PbSn2O3 [P21/m], sheet, 2 layers; LDA; electron affinity 3.34 eV
MnZn [Pm-3m], (110) surface, 10.4 Å film; PBE; calculated band gap 0.00 eV
C5Ta2TiW2 [I4/mmm, #139]; PBEsol; lowest optical phonon at the zone centre (negative if imaginary) 93.85 cm⁻¹
MnS [R-3m, #166], neutral S vacancy, 28 atoms per supercell; PBEsol; net spin moment of the cell 0.000 μB; largest spin moment on one atom 3.937 μB
C2MoTi [R-3m, #166], neutral Mo vacancy, 28 atoms per supercell; r²SCAN; mean outward shift of the defect site's first shell of neighbours 0.021 Å; largest shift of a host atom 0.084 Å
Mo2S6W [Cm, #8], substitutional Fe on the Mo site (site 2 of 2), substituted fraction x = 1/6; PBE+D3(BJ) (remark: doubtful); net spin moment of the cell 1.923 μB
MoW5 (010) [Cmmm, #65], 8.9 Å thick film; PBEsol; work function 4.90 eV
HfNbSi12Ta4 [I222, #23]; PBEsol; formation energy -0.60 eV per atom
TiWSi4 [F222]; MACE-MPA-0 (machine-learned potential); shear modulus (Hill average) 143.9 GPa; Young's modulus (Hill average) 353.0 GPa
Sr2BiNbO6 [I4/m]; PBEsol; volume 14.6 Å³ per atom
CuZr2 [C2/m, #12]; PBEsol; lattice constant a 10.47 Å; lattice constant b 3.205 Å; lattice constant c 8.091 Å; density 7.243 g/cm³; mean distance to the nearest neighbour 2.637 Å; β of the conventional cell 123.8 °
InP, (110) film, about 8 Å thick, with Sb for the outermost P; PBEsol; electron affinity 3.81 eV
BiSbSe3 [R3m, #160], 2D form, 1-layer; HSE06 (remark: doubtful); ionization potential 5.99 eV
R8 Si (10-11), 10.5 Å thick hydrogen-passivated film; PBE; electron affinity 3.91 eV
rock-salt NaCl [Fm-3m], (110) surface, 7.9 Å film; PET-OMat-S (machine-learned potential); surface energy 0.31 J/m² [measured: NaCl (Fm-3m): surface energy = 0.3 J/m² (experimental)]
diamond-cubic Ge [Fd-3m, #227], substitutional Si, substituted fraction x = 1/54; LDA (remark: doubtful); substitution energy 0.05 eV